crystal & space group & method & remark & result \\
\hline
Ba5Bi5O13 & C2 & HSE06 & - & calculated Eg^dir 0.99 eV; calculated Eg (with SOC) 0.97 eV; calculated smallest direct gap including spin–orbit coupling (SOC) 0.97 eV \\
K2Ce2MgSe6 & C2/m & r2SCAN+rVV10 & - & calculated Eg^dir 1.24 eV \\
PbAu2Cl8 & I422 & HSE06 & - & calculated Eg^dir 2.45 eV; calculated Eg (with SOC) 2.21 eV; calculated smallest direct gap including spin–orbit coupling (SOC) 2.48 eV \\
4H-Ge & P63/mmc & GW (G0W0@HSE06) & - & calculated Eg^dir 0.71 eV; renormalisation factor Z at the valence-band maximum 0.78; Z factor at the conduction band edge 0.79 \\
UBrCl2 & Cmcm & HSE06 & - & calculated Eg^dir 2.41 eV \\
Er4O3Br4 & Pmm2 & HSE06 & 4f levels left out & calculated Eg^dir 2.15 eV \\
EuHBr & P4/nmm & HSE06 & - & calculated Eg^dir 2.55 eV \\
La2SnSe4 & C2/m & HSE06 & - & calculated Eg^dir 1.78 eV; calculated Eg (with SOC) 1.46 eV; calculated smallest direct gap including spin–orbit coupling (SOC) 1.74 eV \\
Ba3CuRu2O9 & C2/m & r2SCAN+U & - & calculated Eg^dir 0.68 eV \\
C18H18O2S2 & P21/c & r2SCAN+rVV10 & - & calculated Eg^dir 3.35 eV \\
Sr2ThS4 & Pbam & HSE06 & - & calculated Eg^dir 3.54 eV; calculated Eg (with SOC) 3.41 eV; calculated smallest direct gap including spin–orbit coupling (SOC) 3.49 eV \\
ordered MgTe0.5Se0.5 & R3m & HSE06 & - & calculated Eg^dir 2.63 eV; calculated Eg (with SOC) 2.34 eV; calculated smallest direct gap including spin–orbit coupling (SOC) 2.34 eV \\